An O vacancy holding one H (charge -1; with two electrons trapped on metals) in amorphous gallium-zinc oxide (2:1 Ga:Zn) was studied in r2SCAN (remark: not checked against measurements; a learned potential made the glass; without the cell's charged background, about 0.2 eV higher per unit of positive charge; with the core hole its sign may differ; some sites may ionize in a larger cell; some sites include a lasting rearrangement of the glass), where its initial-state ΔEB(O 1s) (mean for the defect's O neighbors within 4 Å, referenced to the same atoms in the defect-free cell, averaged over 26 sites) equals -0.10 eV, its initial-state O 1s ⟨EB(with defect) − EB(without defect)⟩ over the same O atoms within 4 Å of the defect (minimum of 26 sites) equals -0.25 eV and its initial-state O 1s core-electron binding energy shift (ΔCEBE) from the same atoms in the defect-free host, averaged over O within 4 Å of the defect, maximum of 26 sites sampled equals 0.19 eV. An O atom (bonded to 1 In and 2 Ga; 3.75 Å from the defect) at interstitial H (charge +1; as a hydroxyl; nearest metals Zn at 2.4 Å, Zn at 2.4 Å, Zn at 2.6 Å, Ga at 2.8 Å and Zn at 2.8 Å) in amorphous oxide with a metal composition of In:Ga:Zn = 1:3:6 was studied in r2SCAN (remark: not checked against measurements; a learned potential made the glass; includes a lasting rearrangement of the glass; without the cell's charged background, about 0.2 eV higher per unit of positive charge; with the core hole its sign may differ), where its initial-state ΔBE(O 1s) vs. the O mean in the defect-free film equals 0.25 eV and its initial-state oxygen 1s core-electron binding energy minus that of the same atom without the defect equals 0.06 eV. An O atom (bonded to 1 Ga and 2 Zn; 3.20 Å from the defect) at an O vacancy with one H 4.0 Å away (charge -1; as H on metal; the missing O was bonded to 1 Ga and 2 Zn; the metals nearest to the vacant site are Zn at 1.4 Å, Zn at 1.7 Å, Ga at 2.1 Å, Ga at 3.1 Å and Zn at 3.2 Å) in amorphous Ga-Zn oxide (Ga:Zn = 1:2) was studied in r2SCAN (remark: not checked against measurements; a learned potential made the glass; metals trap two of the electrons, and in HSE06 such forms are almost never as stable as charge +1; without the cell's charged background, about 0.2 eV higher per unit of positive charge; with the core hole its sign may differ), where its initial-state ΔBE(O 1s) vs. the O mean in the defect-free film equals -0.12 eV and its initial-state oxygen 1s core-electron binding energy minus that of the same atom without the defect equals 0.02 eV. An O atom (bonded to 3 Ga; 3.24 Å from the defect) at an O vacancy (charge +2; the missing O was bonded to 3 Ga; nearest metals Ga at 1.6 Å, Ga at 2.4 Å, Ga at 3.1 Å, In at 3.3 Å and Ga at 3.6 Å) in amorphous indium-gallium oxide (1:5 In:Ga) was studied in r2SCAN (remark: not checked against measurements; a learned potential made the glass; includes a lasting rearrangement of the glass; without the cell's charged background, about 0.2 eV higher per unit of positive charge; with the core hole its sign may differ), where its initial-state ΔBE(O 1s) vs. the O mean in the defect-free film equals 0.83 eV and its initial-state oxygen 1s core-electron binding energy minus that of the same atom without the defect equals -0.11 eV. Within r2SCAN, an O atom (bonded to 2 Ga and 1 Zn; 2.48 Å from the defect) at an O vacancy (charge +2; the missing O was bonded to 2 Ga and 1 Zn; nearest metals Ga at 1.6 Å, Ga at 2.4 Å, Zn at 2.7 Å, Ga at 3.0 Å and Ga at 3.5 Å) in amorphous oxide with a metal composition of In:Ga:Zn = 1:4:1 (remark: not checked against measurements; a learned potential made the glass; includes a lasting rearrangement of the glass; without the cell's charged background, about 0.2 eV higher per unit of positive charge; with the core hole its sign may differ) is found to have an initial-state ΔBE(O 1s) vs. the O mean in the defect-free film of 0.14 eV and an initial-state oxygen 1s core-electron binding energy minus that of the same atom without the defect of 0.55 eV. Within r2SCAN, an O atom (bonded to 1 In and 2 Ga; 3.68 Å from the defect) at interstitial H (charge -1; as a hydroxyl; nearest metals Ga at 2.3 Å, Ga at 2.5 Å, In at 2.5 Å, Ga at 2.9 Å and In at 3.0 Å) in amorphous indium-gallium oxide (1:2 In:Ga) (remark: not checked against measurements; a learned potential made the glass; metals trap two of the electrons, and in HSE06 such forms are almost never as stable as charge +1; includes a lasting rearrangement of the glass; without the cell's charged background, about 0.2 eV higher per unit of positive charge; with the core hole its sign may differ) is found to have an initial-state ΔBE(O 1s) vs. the O mean in the defect-free film of -0.24 eV and an initial-state oxygen 1s core-electron binding energy minus that of the same atom without the defect of -0.22 eV. An O atom (bonded to 1 In and 2 Ga; 3.21 Å from the defect) at interstitial H (charge +1; as a hydroxyl; nearest metals In at 2.7 Å, In at 2.8 Å, In at 3.0 Å, Ga at 3.2 Å and Ga at 3.3 Å) in InGaZnO4 in a low-density amorphous state at 5.53 g/cm³ was studied in r2SCAN (remark: not checked against measurements; a learned potential made the glass; includes a lasting rearrangement of the glass; without the cell's charged background, about 0.2 eV higher per unit of positive charge; with the core hole its sign may differ), where its initial-state ΔBE(O 1s) vs. the O mean in the defect-free film equals 0.10 eV and its initial-state oxygen 1s core-electron binding energy minus that of the same atom without the defect equals -0.24 eV.